ZrGe8Si3Se24 (P1), (211) surface; r2SCAN+rVV10; γ_surf: 0.52 J m-2